Computed values

A (101̄0)-oriented surface of Ta₂ZrN₃ (space group No. 189) (9.2-Å-thick slab) was studied in DFT-r2SCAN, where its work function equals 4.9 eV.
A (001)-oriented surface of MnP-type PtSi (12.0-Å-thick slab) was studied in optB88-vdW, where its work function equals 4.9 eV. Experimentally, PtSi (Pnma) has a work function of 5.4 eV (approximate mid-value of reported values).
A (100)-oriented surface of MnFeB₂ (space group No. 31) (7.4-Å-thick slab) was studied in DFT-PBEsol, where its work function equals 4.8 eV.
Within DFT (LDA), a (001)-oriented surface of Fe₂Si (space group No. 139) (13.2-Å-thick slab) is found to have a work function of 4.6 eV.
Within DFT-PBE, a (001)-oriented surface of W₂MoSi₆ (space group No. 21) (6.6-Å-thick slab) is found to have a work function of 4.5 eV.
A (100)-oriented surface of ZrSiSe (space group No. 129) (3.6-Å-thick slab) was studied in DFT-PBE, where its work function equals 4.6 eV.
Within PW91, a (110)-oriented surface of CoAgCu (space group No. 107) (9.2-Å-thick slab) is found to have a work function of 4.3 eV.
A (001) surface slab of HfVGe (~7 Å thick, indexed on the ordered crystal's axes, outermost Ge replaced by Pb) was studied in DFT-PBE, where its work function equals 3.6 eV.
Within DFT-PBE, the neutral Ta vacancy in a sheet of TaMoSe₄ (supercell of 36 atoms) is found to have a work function of 5.2 eV.
Within DFT-PBEsol, the (001) surface of VW2Si6 (space group Immm) (9.5 Å film) is found to have a work function of 4.9 eV.
A (100)-oriented surface of TiW₄ (space group No. 12) (6.5-Å-thick slab) was studied in AM05, where its work function equals 4.3 eV.
Within DFT-PBEsol, a (100)-oriented surface of WMoSi₄ (space group No. 12) (15.6-Å-thick slab) is found to have a work function of 4.5 eV.
The (100) surface of NbWSi4 (space group Cmmm) (9.1 Å film) was studied in DFT-PBEsol, where its work function equals 4.3 eV.
A (001)-oriented surface of C49 HfGe₂ (5.6-Å-thick slab) was studied in DFT-PBE, where its work function equals 4.1 eV.
Within RPBE, a (101̄0)-oriented surface of PtCuSn₂ (space group No. 164) (14.1-Å-thick slab) is found to have a work function of 4.1 eV.
Within DFT-r2SCAN, a 2D slab of MgSiTe₃ (space group No. 160) (number of layers: 1) (remark: doubtful) is found to have a work function of 4.9 eV.
Within DFT-PBEsol, a (112̄0)-oriented surface of TaSi₃C₂Ge₂ (space group No. 156) (6.7-Å-thick slab) is found to have a work function of 4.8 eV.
Within DFT-PBE, a (112̄0)-oriented surface of MoRu (space group No. 187) (4.2-Å-thick slab) is found to have a work function of 4.1 eV.
Within DFT-r2SCAN, a (010)-oriented surface of HfNiGeSi (space group No. 11) (3.7-Å-thick slab) is found to have a work function of 4.5 eV.
A (110)-oriented surface of fluorite-type LaH₂ (space group No. 225) (5.9-Å-thick slab) was studied in DFT-r2SCAN, where its work function equals 1.6 eV.
Within DFT-PBE, a (112̄0)-oriented surface of Li₃InGa (space group No. 160) (11.5-Å-thick slab) is found to have a work function of 3.9 eV.
A (100)-oriented surface of body-centered tetragonal In (13.4-Å-thick slab) was studied in DFT-r2SCAN, where its work function equals 4.0 eV. Measurements on In (tetragonal, I4/mmm) find a work function of 4.12 eV.
The (010) surface of NiFe (space group Cmmm) (5.4 Å film) was studied in DFT-PBE, where its work function equals 4.7 eV.
A (001)-oriented surface of Ta₂NbGe₆ (space group No. 21) (20.4-Å-thick slab) was studied in DFT-r2SCAN, where its work function equals 4.5 eV.